Computed values

compound & symmetry & system & functional & remark & result & expt. \\
\hline
ScVCd & I4mm & - & r2SCAN & - & average DOS within approximately ±0.2 eV of the Fermi level 0.736 states/eV per atom; average v$_{F}$ 2.554 10⁵ m/s & - \\
NiFe & C2/m & +1.6% uniaxial strain along [001], other dimensions held & WC & - & average DOS within approximately ±0.2 eV of the Fermi level 0.888 states/eV per atom; average v$_{F}$ 3.008 10⁵ m/s; spin polarisation of the electronic states near the Fermi level -61.22 %; max. atomic spin moment m$_{s}$ 2.653 μB & unstrained Fe0.5Ni0.5 (alloy, Fm-3m): ordered moment 2.54 μB (single crystal, for Fe, 300 K, disordered, neutron scattering) \\
Fe$_{3}$Ga & P6$_{3}$/mmc & same cell size and shape as Ru$_{3}$Ga & PBE & - & average DOS within approximately ±0.2 eV of the Fermi level 0.727 states/eV per atom; spin polarisation of the electronic states near the Fermi level -38.51 %; max. atomic spin moment m$_{s}$ 2.435 μB & unstrained Fe3Ga (Fm-3m): ordered moment 2.18 μB (for Fe, 298 K, site D) \\
Sn & I$\bar{4}$3d & - & optB88-vdW & - & average DOS within approximately ±0.2 eV of the Fermi level 0.607 states/eV per atom & - \\
ScBN$_{2}$ & P$\bar{6}$m2 & - & vdW-DF2 & - & average DOS within approximately ±0.2 eV of the Fermi level 0.318 states/eV per atom; average v$_{F}$ 1.886 10⁵ m/s & - \\
W$_{2}$O$_{3}$S$_{3}$ & Cmm2 & - & r2SCAN+rVV10 & doubtful & average DOS within approximately ±0.2 eV of the Fermi level 0.033 states/eV per atom & - \\
MnCoPdPt & Pmm2 & same cell size and shape as MnCoPdNi & LDA & - & average DOS within approximately ±0.2 eV of the Fermi level 1.417 states/eV per atom; average v$_{F}$ 2.084 10⁵ m/s; spin polarisation of the electronic states near the Fermi level -0.30 %; max. atomic spin moment m$_{s}$ 3.025 μB & - \\
In$_{2}$GaSb$_{3}$ & P3m1 & uniaxial strain ε = -3% along [0001] & PBE & - & average DOS within approximately ±0.2 eV of the Fermi level 0.039 states/eV per atom; ΔE vs. the undeformed cell 6.570 meV/atom; axial stress under uniaxial loading (tensile positive) -2.021 GPa & - \\
Pd$_{2}$GeSi & Pmn2$_{1}$ & biaxial ε$_{∥}$ = +1.5%, (001) plane & rSCAN & - & average DOS within approximately ±0.2 eV of the Fermi level 0.229 states/eV per atom & - \\
V$_{2}$AlC MAX phase & P6$_{3}$/mmc & under an applied pressure of 3 GPa & PBE & - & average DOS within approximately ±0.2 eV of the Fermi level 0.565 states/eV per atom & - \\
ZrTi2VSi4 & Pmmm & - & r2SCAN & - & average DOS within approximately ±0.2 eV of the Fermi level 0.514 states/eV per atom & - \\
fluorite-type PtSn2 & Fm-3m & - & PBE & - & average DOS within approximately ±0.2 eV of the Fermi level 0.363 states/eV per atom; average v$_{F}$ 8.860 10⁵ m/s; G$_{H}$ 24.56 GPa; isotropic Young's modulus in the Voigt–Reuss–Hill (VRH) scheme 67.62 GPa; elastic stiffness coefficient c$_{11}$ 132.3 GPa; elastic stiffness coefficient c$_{12}$ 70.62 GPa & - \\
TiNbC$_{2}$ & P4/mmm & - & r2SCAN & - & average DOS within approximately ±0.2 eV of the Fermi level 0.310 states/eV per atom; average v$_{F}$ 6.662 10⁵ m/s; G$_{H}$ 216.1 GPa; isotropic Young's modulus in the Voigt–Reuss–Hill (VRH) scheme 519.4 GPa; elastic stiffness coefficient c$_{11}$ 570.5 GPa; elastic stiffness coefficient c$_{12}$ 174.6 GPa & - \\
Fe$_{2}$Co$_{2}$Ni & C2/m & under an applied pressure of 10 GPa & PBE & - & average DOS within approximately ±0.2 eV of the Fermi level 0.957 states/eV per atom; spin polarisation of the electronic states near the Fermi level -56.37 %; max. atomic spin moment m$_{s}$ 2.512 μB & - \\
2H-TaS2 & P63/mmc & - & r2SCAN+rVV10 & - & average DOS within approximately ±0.2 eV of the Fermi level 0.709 states/eV per atom & - \\
Ni2GeSi & P21 & -1% biaxial strain in the (001) plane & PBEsol & - & average DOS within approximately ±0.2 eV of the Fermi level 0.370 states/eV per atom; ΔE vs. the undeformed cell 1.112 meV/atom; average in-plane stress (σ$_{xx}$ + σ$_{yy}$)/2 (tensile > 0) -1.426 GPa & - \\
Zn2PbBi & Pm & - & LDA & - & average DOS within approximately ±0.2 eV of the Fermi level 0.416 states/eV per atom; average v$_{F}$ 9.334 10⁵ m/s & - \\
Ti$_{3}$C$_{2}$ & R3m & - & PBE & - & average DOS within approximately ±0.2 eV of the Fermi level 0.461 states/eV per atom & - \\
TaNb3As2P2 & Pmm2 & +2.4% uniaxial strain along [001] & optB88-vdW & - & average DOS within approximately ±0.2 eV of the Fermi level 0.182 states/eV per atom & - \\
Si$_{7}$C & P$\bar{4}$3m & biaxial ε$_{∥}$ = -0.8%, (111) plane & PW91 & - & average DOS within approximately ±0.2 eV of the Fermi level 0.050 states/eV per atom & - \\
Si$_{5}$C$_{4}$Ge & P3m1 & - & LDA & - & average DOS within approximately ±0.2 eV of the Fermi level 0.186 states/eV per atom & - \\
Hf$_{2}$VTiN$_{4}$ & Cmmm & same cell size and shape as Hf$_{2}$ZrTiN$_{4}$ & PBEsol & - & average DOS within approximately ±0.2 eV of the Fermi level 0.425 states/eV per atom; spin polarisation of the electronic states near the Fermi level -4.43 %; max. atomic spin moment m$_{s}$ 1.384 μB & - \\
WRuO4 & Cmmm & +1% biaxial strain in the (010) plane & PBEsol & - & average DOS within approximately ±0.2 eV of the Fermi level 0.470 states/eV per atom; ΔE vs. the undeformed cell 4.212 meV/atom; average in-plane stress (σ$_{xx}$ + σ$_{yy}$)/2 (tensile > 0) 6.445 GPa & - \\
TiWNi4 & C2/m & - & PBEsol & - & average DOS within approximately ±0.2 eV of the Fermi level 0.633 states/eV per atom & - \\